compound; system; method; remark; result
F on O's site in amorphous Ga2O3; at an O site originally bonded to Ga at 1.86 Å, Ga at 1.86 Å, Ga at 1.91 Å, Fermi level at the conduction band minimum, against ½F2 and ½O2; HISS; "a learned potential made the glass; not checked against measurements; one site in one model"; defect formation energy, q = +1 1.34 eV
Ru(CH3)Cl(CO)3 adsorbed on Al-terminated RuAl(100); -; rev-vdW-DF2; "this method missed its lab check; some starts fell apart, so it may be short-lived"; E_form (ref. Ru(s), CH₄(g), H₂O(g), HCl(g), H₂(g)) 3.78 eV
interstitial O₂ in amorphous In-Zn-O (In:Zn = 1:2); at a site beside a void where it rests at charge 0 as a triplet O2 molecule, with O bonded to no metal, and O bonded to Zn at 2.34 Å, Zn at 2.44 Å, Fermi level at the conduction band minimum, against O2 gas; r²SCAN; "a learned potential made the glass; not checked against measurements, and a related check on crystals missed; without dispersion; one site in one model; includes a lasting rearrangement of the glass"; defect formation energy, q = 0 0.85 eV
Mo(CO)4 adsorbed on Mo(110); -; optB88-vdW//rev-vdW-DF2; the same calculation in rev-vdW-DF2 missed its lab check; ΔE_form (ref. Mo(s), CH₄(g), H₂O(g), H₂(g)) 3.33 eV
interstitial oxygen in amorphous gallium zinc oxide (Ga:Zn = 5:1); at a site where it rests at charge 0 as a peroxide ion, with O bonded to Zn at 2.05 Å, Ga at 2.11 Å, Ga at 2.34 Å, and O bonded to Ga at 1.83 Å, Fermi level at the conduction band minimum, against ½O2; r²SCAN; "a learned potential made the glass; not checked against measurements, and a related check on crystals missed; one site in one model"; "defect formation energy, q = 0 0.94 eV; defect formation energy, q = -2 -1.85 eV"
CC(CF3)O adsorbed on Ru(0001); -; RPBE//rev-vdW-DF2; the same calculation in rev-vdW-DF2 missed its lab check; ΔEf [CH₄(g)/H₂O(g)/HF(g)/H₂(g) reference] 6.43 eV
CH₃CCHC adsorbed on the Co/Si-terminated CoSi₂(110) surface; -; optB88-vdW//rev-vdW-DF2; the same calculation in rev-vdW-DF2 missed its lab check; formation energy with CH₄(g) and H₂(g) as reference states 4.15 eV
Al(Me-amd)Cl adsorbed on Al/Co-terminated CoAl(110); Me-amd: N,N'-dimethylacetamidinate; r2SCAN+rVV10//rev-vdW-DF2; "the same calculation in rev-vdW-DF2 missed its lab check; the slab's lower magnetic state isn't used"; E_form (ref. Al(s), CH₄(g), NH₃(g), HCl(g), H₂(g)) 0.57 eV
F at an interstitial site in amorphous In-Ga-Zn oxide (In:Ga:Zn = 2:1:2 at. ratio); fluoride site in the -1 state, F–cation distances 2.07 Å (Zn), 2.12 Å (In), 2.48 Å (In), EF at the CB edge, vs. ½F₂; HSE06; "a learned potential made the glass; not checked against measurements; one site in one model"; defect formation energy, q = -1 -2.97 eV
CH₂CHCH₂-precovered Rh(111) (2.0 CH₂CHCH₂ per nm²) with adsorbed NH₂NH; slab area 1.01 × 10⁻¹⁴ cm² per cell; r2SCAN+rVV10//rev-vdW-DF2; "the same calculation in rev-vdW-DF2 missed its lab check on clean surfaces; the slab's lower magnetic state isn't used"; "formation energy with NH₃(g) and H₂(g) as reference states 0.73 eV; weakening of adsorption relative to the clean surface (positive if weaker) 0.31 eV"
CH₃CNCH₂ adsorbed on the Al/Ir-terminated IrAl(110) surface; -; rev-vdW-DF2; this method missed its lab check; formation energy (gas-phase references: CH₄, NH₃, H₂) 3.11 eV
interstitial N₂ in a-InGaZnO with In:Ga:Zn = 1:3:2; site: beside a void, form at q = 0: N₂ molecule, metal bonds: none on either N, EC − EF = 0 eV, reference: N₂(g); r²SCAN; "a learned potential made the glass; not checked against measurements; without dispersion; one site in one model"; defect formation energy, q = 0 1.03 eV
self-trapped hole center in the peroxide configuration (q = +2) in amorphous In-Ga-Zn oxide (1:3:6 cation ratio); on atoms within a few Å of an O site at the top of the valence band, originally bonded to Ga at 1.86 Å, Zn at 1.92 Å, In at 2.11 Å, Fermi level at the conduction band minimum, against the perfect film; HISS; "a learned potential made the glass; not checked against measurements, and a related check on crystals missed; one site in one model"; defect formation energy, q = +2 5.45 eV
RuH₂(PF₃) on the Ru/Si-terminated CsCl-type RuSi(110) surface; -; RPBE//rev-vdW-DF2; the same calculation in rev-vdW-DF2 missed its lab check; ΔE_form (ref. Ru(s), HF(g), PH₃(g), H₂(g)) -1.44 eV
cyclo-[CCCCHCHCH] on Al-terminated Al₃Ti(110); -; RPBE//rev-vdW-DF2; the same calculation in rev-vdW-DF2 missed its lab check; formation energy with CH₄(g) and H₂(g) as reference states 9.15 eV
adsorbed CC(O)CHC(CF₂)O on Cu(111); -; optB88-vdW//rev-vdW-DF2; the same calculation in rev-vdW-DF2 missed its lab check; ΔEf [CH₄(g)/H₂O(g)/HF(g)/H₂(g) reference] 10.36 eV
CH2C adsorbed on N-terminated ε-TaN(10-11); -; optB88-vdW//rev-vdW-DF2; the same calculation in rev-vdW-DF2 missed its lab check; formation energy with CH₄(g) and H₂(g) as reference states 1.31 eV
SiH₂Cl adsorbed on C54-TiSi₂(111) with Si termination; -; optB88-vdW//rev-vdW-DF2; the same calculation in rev-vdW-DF2 missed its lab check; formation energy (gas-phase references: SiH₄, HCl, H₂) -1.35 eV
single N-for-O substitution in an amorphous oxide with cation composition In:Ga:Zn = 1:4:1; fourfold oxygen site, bonds before substitution 1.82, 2.03 and 2.18 Å to Ga and 2.34 Å to In, εF at the CBM, ½N₂ and ½O₂ as references; HSE06; "a learned potential made the glass; not checked against measurements, and a related check on crystals missed; a single hole may be bound too weakly; one site in one model"; defect formation energy, q = 0 4.79 eV
single N-for-O substitution in an amorphous oxide with cation composition In:Ga:Zn = 5:1:6; site bonds in the undoped host: Ga–O 1.83 Å, Zn–O 1.90 Å, In–O 2.20 Å, EF = E_VBM + Eg, atomic references ½N₂ and ½O₂; HISS; "a learned potential made the glass; not checked against measurements, and a related check on crystals missed; a single hole may be bound too weakly; one site in one model"; defect formation energy, q = 0 4.18 eV
Nb(CH₃)₃ on the Si-terminated (101̄2) surface of NbSi₂; -; optB88-vdW//rev-vdW-DF2; "the same calculation in rev-vdW-DF2 missed its lab check; the surface itself rearranges"; formation energy w.r.t. Nb(s) + CH₄(g) + H₂(g) 1.37 eV
Ir(CH₂CHCH₂)₂/IrSi(011), Si-terminated, axes b < a < c; -; RPBE//rev-vdW-DF2; the same calculation in rev-vdW-DF2 missed its lab check; formation energy w.r.t. Ir(s) + CH₄(g) + H₂(g) 6.82 eV
O at an interstitial site in amorphous In-Ga-Zn oxide (In:Ga:Zn = 2:1:1 at. ratio); at a site where it rests at charge 0 as a peroxide ion, with O bonded to In at 2.25 Å, In at 2.38 Å, In at 2.43 Å, and O bonded to In at 2.27 Å, Ga at 2.34 Å, In at 2.47 Å, Fermi level at the conduction band minimum, against ½O2; r²SCAN; "a learned potential made the glass; not checked against measurements, and a related check on crystals missed; one site in one model"; defect formation energy, q = 0 0.39 eV
defect of charge +2 consisting of holes self-trapped as a peroxide in a loosely packed amorphous InGaZnO₄ network of density 5.53 g/cm³; averaged over sites at the VBM, EF = EC, relative to the pristine film; HISS; "a learned potential made the glass; not checked against measurements, and a related check on crystals missed"; defect formation energy, q = +2 4.52 eV
CHC adsorbed on the Co/Si-terminated CoSi(100) surface; -; RPBE//rev-vdW-DF2; the same calculation in rev-vdW-DF2 missed its lab check; formation energy with CH₄(g) and H₂(g) as reference states 3.77 eV
vacant Si site near the SiO₂/Si(001) interface (structural model 3); 0.6 Å into the Si from interface 2, at a site bonded to 2 O + 2 Si, Fermi level at the VBM of Si, against Si; r²SCAN; "one site in one model; includes a wider rearrangement of the stack; not converged with the cell's size; not checked against measurements"; "formation energy (q = +2) 3.78 eV; formation energy (q = +1) 2.34 eV; formation energy (q = 0) 2.29 eV; formation energy (q = -1) 3.79 eV; formation energy (q = -2) 4.54 eV"
interstitial N₂ in a-InGaZnO with In:Ga:Zn = 10:1:1; at a site beside a void where it rests at charge 0 as an N2 molecule, with N bonded to In at 2.64 Å, and N bonded to In at 2.47 Å, Fermi level at the conduction band minimum, against N2 gas; r²SCAN; "a learned potential made the glass; not checked against measurements; without dispersion; one site in one model; includes a lasting rearrangement of the glass"; defect formation energy, q = 0 1.37 eV
W(CH) adsorbed on W(110); -; r2SCAN+rVV10//rev-vdW-DF2; the same calculation in rev-vdW-DF2 missed its lab check; formation energy w.r.t. W(s) + CH₄(g) + H₂(g) 1.59 eV
one added water molecule (whole or as two hydroxyls) in amorphous Ga-Zn oxide (Ga:Zn = 1:1); at a site beside a void where it rests at charge 0 as two hydroxyls, with O bonded to Ga at 1.85 Å, Zn at 1.99 Å, Zn at 2.49 Å, and O bonded to Ga at 1.98 Å, Zn at 2.01 Å, Zn at 2.09 Å, Fermi level at the conduction band minimum, against water vapour; HSE06 (relaxed in HSE06); "a learned potential made the glass; not checked against measurements, and a related check on crystals missed; without dispersion; one site in one model; includes a lasting rearrangement of the glass"; defect formation energy, q = 0 -0.77 eV
substitutional fluorine impurity (F_O) in an amorphous oxide of In and Ga in the atomic ratio 1:2; site-averaged, EF at the CBM, relative to ½F₂ and ½O₂; HSE06; "a learned potential made the glass; not checked against measurements; some sites trap no further electrons"; defect formation energy, q = +1 -0.48 eV
Ni(CO)₃ on the Ni/Si-terminated NiSi(010) surface (b < a < c setting); -; rev-vdW-DF2; this method missed its lab check; ΔE_form (ref. Ni(s), CH₄(g), H₂O(g), H₂(g)) 4.28 eV
F on O's site in amorphous In-Ga-Zn oxide (In:Ga:Zn = 4:1:1); at an O site originally bonded to In at 2.11 Å, In at 2.11 Å, In at 2.11 Å, Fermi level at the conduction band minimum, against ½F2 and ½O2; r²SCAN; "a learned potential made the glass; not checked against measurements; one site in one model; may include the glass's own relaxation"; defect formation energy, q = +1 -1.33 eV